{"formula": "calcium indium oxide (CaIn₂O₄)", "sg": "Cmcm", "case": "+1.5% biaxial (100) strain at constant perpendicular cell length", "xc": "r²SCAN+D4", "total energy per atom referenced to zero strain [meV per atom]": 6.534, "average in-plane normal stress (+ tensile, − compressive) [GPa]": 5.379}